Compound & Case & Method & Remark & Result \\
\hline
gaseous MoF3Cl3 & name: trichlorotrifluoromolybdenum & CCSD(T)//ωB97X-D3(BJ) & not checked against measurements & ionization energy without geometry relaxation 11.65 eV; ionization energy (adiabatic) 10.72 eV \\
gaseous HfI & name: hafnium monoiodide & ωB97M-V//ωB97X-D3(BJ) & not checked against measurements; includes a large, rough spin-orbit shift; spin-contaminated & ionization energy without geometry relaxation 6.91 eV; ionization energy (adiabatic) 6.84 eV \\
gaseous AlCpMe2 & name: (cyclopentadienyl)dimethylaluminium & CCSD(T)//ωB97X-D3(BJ) & not checked against measurements & ionization energy without geometry relaxation 8.25 eV; ionization energy (adiabatic) 8.05 eV \\
gaseous 1-C4H8 & name: 1-butene & r2SCAN-D4//ωB97X-D3(BJ) & this method's mean absolute error is over its lab check's limit & ionization energy without geometry relaxation 9.52 eV \\
gaseous BMe2(OH) & name: hydroxydimethylborane & PBE0-D3(BJ)//ωB97X-D3(BJ) & not checked against measurements & ionization energy without geometry relaxation 10.62 eV; ionization energy (adiabatic) 9.73 eV \\
gaseous SeOBr2 & name: dibromooxoselenium & B2GP-PLYP-D3(BJ)//ωB97X-D3(BJ) & not checked against measurements & ionization energy without geometry relaxation 10.74 eV; ionization energy (adiabatic) 10.59 eV; vertical first electron affinity 1.32 eV; adiabatic electron affinity 2.92 eV; first VDE of the corresponding monoanion 4.20 eV \\
gaseous InCl(NEtMe) & name: chloro(ethylmethylamido)indium & ωB97M-V//ωB97X-D3(BJ) & not checked against measurements & ionization energy without geometry relaxation 8.42 eV; vertical first electron affinity 1.44 eV; adiabatic electron affinity 2.50 eV; first VDE of the corresponding monoanion 3.09 eV \\
gaseous SnH2(NMe2) & name: (dimethylamido)dihydridotin & PBE0-D3(BJ)//ωB97X-D3(BJ) & not checked against measurements & ionization energy without geometry relaxation 7.24 eV; ionization energy (adiabatic) 6.67 eV; vertical first electron affinity 1.12 eV; adiabatic electron affinity 1.77 eV; first VDE of the corresponding monoanion 2.49 eV \\
gaseous OsS2 & name: osmium disulfide & B2GP-PLYP-D3(BJ)//ωB97X-D3(BJ) & not checked against measurements & ionization energy without geometry relaxation 8.86 eV; vertical first electron affinity 2.44 eV; adiabatic electron affinity 2.77 eV \\
gaseous Rh(PF3)2 & name: bis(trifluorophosphine)rhodium & PBE0-D3(BJ)//ωB97X-D3(BJ) & not checked against measurements & ionization energy without geometry relaxation 8.19 eV; ionization energy (adiabatic) 7.52 eV; vertical first electron affinity 1.62 eV; adiabatic electron affinity 2.43 eV; first VDE of the corresponding monoanion 3.19 eV \\
gaseous BCl(AsH3) & name: (arsine)chloroboron & r2SCAN-D4//ωB97X-D3(BJ) & not checked against measurements; the neutral has a lower form & ionization energy without geometry relaxation 8.75 eV; ionization energy (adiabatic) 6.94 eV; adiabatic electron affinity (anion optimises to a rearranged structure) 3.48 eV \\
gaseous RhCp(cod) & name: (1,5-cyclooctadiene)(cyclopentadienyl)rhodium & PBE0-D3(BJ)//ωB97X-D3(BJ) & not checked against measurements & ionization energy without geometry relaxation 6.92 eV; ionization energy (adiabatic) 6.49 eV \\
gaseous MnI2 & name: manganese diiodide & r2SCAN-D4//ωB97X-D3(BJ) & not checked against measurements; includes a large, rough spin-orbit shift & ionization energy without geometry relaxation 8.86 eV \\
gaseous EtOH & name: ethanol & r2SCAN-D4//ωB97X-D3(BJ) & this method's mean absolute error is over its lab check's limit & ionization energy without geometry relaxation 10.29 eV \\
gaseous MoOS & name: oxosulfidomolybdenum & r2SCAN-D4//ωB97X-D3(BJ) & not checked against measurements & ionization energy without geometry relaxation 8.47 eV; ionization energy (adiabatic) 8.34 eV; vertical first electron affinity 2.01 eV; adiabatic electron affinity 2.30 eV; first VDE of the corresponding monoanion 2.59 eV \\
gaseous TaCl5(AsH3) & name: (arsine)pentachlorotantalum & B2GP-PLYP-D3(BJ)//ωB97X-D3(BJ) & not checked against measurements & ionization energy without geometry relaxation 10.31 eV; vertical first electron affinity 1.98 eV; adiabatic electron affinity 2.30 eV; first VDE of the corresponding monoanion 2.61 eV \\
gaseous Nb(OEt) & name: ethoxoniobium & PBE0-D3(BJ)//ωB97X-D3(BJ) & not checked against measurements & ionization energy without geometry relaxation 6.54 eV; ionization energy (adiabatic) 6.06 eV; vertical first electron affinity 0.46 eV; adiabatic electron affinity 0.50 eV; first VDE of the corresponding monoanion 0.53 eV \\
gaseous CF2ClI & name: chlorodifluoroiodomethane & r2SCAN-D4//ωB97X-D3(BJ) & this method's mean absolute error is over its lab check's limit & ionization energy without geometry relaxation 10.00 eV \\
gaseous SiF3(dmae) & name: (2-dimethylaminoethoxy)trifluorosilane & PBE0-D3(BJ)//ωB97X-D3(BJ) & not checked against measurements & ionization energy without geometry relaxation 10.25 eV; adiabatic IP (cation undergoes rearrangement) 7.87 eV \\
gaseous CBr & name: bromomethylidyne radical & B2GP-PLYP-D3(BJ)//ωB97X-D3(BJ) & not checked against measurements & ionization energy without geometry relaxation 8.91 eV; vertical first electron affinity 1.15 eV; adiabatic electron affinity 1.46 eV; first VDE of the corresponding monoanion 1.82 eV \\
gaseous [ZnF2]2 & name: zinc difluoride dimer & PBE0-D3(BJ)//ωB97X-D3(BJ) & - & ionization energy without geometry relaxation 12.39 eV \\
gaseous H2O2 & name: hydrogen peroxide & B2GP-PLYP-D3(BJ)//ωB97X-D3(BJ) & - & ionization energy without geometry relaxation 11.47 eV; ionization energy (adiabatic) 10.47 eV \\
gaseous Ru(C2Me2)(CO)4 & name: (2-butyne)tetracarbonylruthenium & ωB97M-V//ωB97X-D3(BJ) & not checked against measurements & ionization energy without geometry relaxation 7.98 eV; ionization energy (adiabatic) 6.99 eV; adiabatic electron affinity for forming the anion as weakly bound fragments 0.71 eV; vertical detachment energy of the anion (weakly bound fragments) 2.35 eV \\
gaseous SnEtCl2 & name: dichloro(ethyl)tin & r2SCAN-D4//ωB97X-D3(BJ) & not checked against measurements & ionization energy without geometry relaxation 8.46 eV; ionization energy (adiabatic) 7.74 eV; vertical first electron affinity 2.26 eV; adiabatic electron affinity 2.92 eV; first VDE of the corresponding monoanion 3.23 eV \\